Formula  Space group  Case  Method  Remark  γ_surf [J/m2]
Cs₄O₄Ru  I4/m, no. 87  (100) facet, 12.8 Å film  HSE06  not the ground state  0.29
ZrMoN  P4/nmm  (100) surface, 11.2 Å film  HSE06  doubtful: it includes the strain energy of another functional's geometry  3.15
monoclinic Bi₂Rh  -  (010) facet, 13.6 Å film  PBEsol  -  0.88
Pd₂Te₃  P-3m1, no. 164  (10-10) facet, 10.6 Å film  MACE-MPA-0 (machine-learned potential)  -  0.31
RhNiP  P-62m  (10-10) surface, 15.3 Å film  HSE06  doubtful: it includes the strain energy of another functional's geometry  1.76
Co₃SiTi₂  P6₃/mmc, no. 194  (10-10) facet, 8.3 Å film  r2SCAN  -  2.90
Ba₂Cl₂PTl  P-6m2, no. 187  (11-20) facet, 6.6 Å film  LDA  doubtful: it includes the strain energy of another functional's geometry  0.51
BrCsI₂  Pnma, no. 62  (001) facet, 9.7 Å film  PBEsol  -  0.10
GeNSc₃  P4/mbm, no. 127  (100) facet, 6.1 Å film  r2SCAN+SOC  doubtful: it includes the strain energy of another functional's geometry  1.41
Au2Al  Fm-3m  (110) surface, 17.0 Å film  r2SCAN+SOC  doubtful: it includes the strain energy of another functional's geometry  0.96
Mg₃Rh₄W  I4/mmm, no. 139  (100) facet, 10.9 Å film  MACE-MPA-0 (machine-learned potential)  -  1.58
CoB  I41/amd  (110) surface, 6.2 Å film  r2SCAN  -  2.30
NbNi2Sn  Fm-3m  (110) surface, 6.5 Å film  HSE06  doubtful: it includes the strain energy of another functional's geometry  1.79
Ga5P3As2  Imm2  (100) surface, 7.8 Å film  r2SCAN+D4  doubtful: it includes the strain energy of another functional's geometry  0.95
Pd₆Sb₂Si  P-62m, no. 189  (10-10) facet, 18.1 Å film  MACE-MPA-0 (machine-learned potential)  -  0.80
MgPb₄S₂Se₃  R3m, no. 160  (11-20) facet, 8.3 Å film  r2SCAN  doubtful: the cells may differ in a second way, such as a distortion that only some of them made, so their differences needn't come from the stated change  0.27
Ir₂Si  Fm-3m, no. 225  (311) facet, 11.8 Å film  PET-OMAD-S (machine-learned potential)  -  2.50
NiRu₃  P-6m2, no. 187  (11-20) facet, 6.7 Å film  PBEsol  -  3.42
Ti2TaNb3  P-1  (001) surface, 13.8 Å film  HSE06  doubtful: it includes the strain energy of another functional's geometry  2.31
Ta₅W₂  R-3m, no. 166  (0001) facet, 13.0 Å film  r2SCAN+rVV10  -  3.77
YInSe3  P21/m  (100) surface, 20.9 Å film  r2SCAN  -  0.21
In₂Pd₂Zn  P4/mbm, no. 127  (100) facet, 6.9 Å film  HSE06  doubtful: it includes the strain energy of another functional's geometry  1.32
IrNi₂Zn₃Zr₃  P-62m, no. 189  (10-10) facet, 6.1 Å film  HSE06  doubtful: it includes the strain energy of another functional's geometry  2.09
ThSi2-type Si₂U  -  (100) facet, 5.8 Å film  r2SCAN  -  1.79